LDA predicts that YSc₂AlN₄ in C2, no. 5 (biaxially strained by +1.5% in the (100) plane) has a calculated min. direct gap of 0.209 eV.